Calculated properties

Crystal	Case	Theory	Remark	Result
otherwise clean pseudomorphic Si₀.₅Ge₀.₅(001)-2×1 on Si (−2.0% in-plane strain)	reaction SiH2Cl* → SiH2* + Cl* (decomposition of an adsorbed fragment; the group's Cl moves to a surface Si atom that is three or more bonds from its site, and its Si atom bonds to a surface Ge atom that is two bonds from its site) at the two atoms of one dimer (Si-SiH2Cl and Si-Cl), A = 2.36 nm² per surface cell	transition-state theory on RPBE//r2SCAN+rVV10	r2SCAN+rVV10 missed its lab check on barriers; a state with two lone dangling bonds may have a lower, spin-polarized form; one random arrangement of the alloy; the reference surface relaxed to a lower form	log10 of the rate constant in s⁻¹ at 400 °C 4.1; log10 of the rate constant in s⁻¹ at 600 °C 5.9; log10 of the rate constant in s⁻¹ at 800 °C 7.0; log10 of the rate constant in s⁻¹ at 1000 °C 7.8
(001)-(2×1) surface of Si, clean away from the reaction site	reaction Ga(CH3)2* → GaCH3* + CH3* (decomposition of an adsorbed fragment; the group's CH3 moves to a surface Si atom that is three or more bonds from its site, and its Ga atom bonds to a surface Si atom that is two bonds from its site) at the two atoms of one dimer (Si-Ga(CH3)2 and Si-CH3), A = 2.36 nm² per surface cell	transition-state theory on rev-vdW-DF2//r2SCAN+rVV10	r2SCAN+rVV10 missed its lab check on barriers; a state with two lone dangling bonds may have a lower, spin-polarized form	log10 of the rate constant in s⁻¹ at 400 °C 9.9; log10 of the rate constant in s⁻¹ at 600 °C 10.4; log10 of the rate constant in s⁻¹ at 800 °C 10.6; log10 of the rate constant in s⁻¹ at 1000 °C 10.8
α-cristobalite SiO2(101) with 4.9 single silanols per nm²	reaction O-H* + MgCp2 → O-Mg(C5H5)* + CpH (first ligand exchange), 1.63 nm² cell	transition-state theory on ωB97M-V//r2SCAN+rVV10	r2SCAN+rVV10 missed its lab check on barriers; the products lie above the transition state	log10(k/s⁻¹) from the adsorbed state at 100 °C 7.5; log10(k/s⁻¹) from the adsorbed state at 200 °C 8.6; log10(k/s⁻¹) from the adsorbed state at 300 °C 9.3; log10(k/s⁻¹) from the adsorbed state at 400 °C 9.8